According to r2SCAN+rVV10, Si0.5Al0.4Ti0.1O1.8 glass (remark: a learned potential made the glass) has a density ρ of 2.73 g/cm3.
At the r2SCAN+rVV10 level, Ge0.28Si0.06Sb0.07Te0.59 glass (remark: a learned potential made the glass) shows a density ρ of 5.34 g/cm3.
According to r2SCAN meta-GGA, glassy Fe0.43Co0.36B0.21 (remark: a learned potential made the glass) has a density ρ of 7.75 g/cm3.
At the r2SCAN+rVV10 level, amorphous Si76Y24 oxide (remark: a learned potential made the glass) shows a density ρ of 2.910 g/cm3, a Young modulus of 69.236 GPa, an average number of nearest neighbors per cation of 4.525, a bond length (mean) of 1.845 angstrom and a formation energy per atom (E_form) of -3.154 eV/atom.
At the r2SCAN+rVV10 level, Zr0.57Ba0.33Ti0.1O1.67 glass (remark: a learned potential made the glass) shows a density ρ of 5.14 g/cm3.
According to r2SCAN+rVV10, Ge0.34Sb0.31Te0.35 glass (remark: a learned potential made the glass) has a density ρ of 5.68 g/cm3.
At the r2SCAN+rVV10 level, Zr0.54Ta0.27Ti0.19O2.13 glass (remark: a learned potential made the glass) shows a density ρ of 5.95 g/cm3.
At the r2SCAN+rVV10 level, Ge0.3Sb0.21S0.49 glass (remark: a learned potential made the glass) shows a density ρ of 3.98 g/cm3.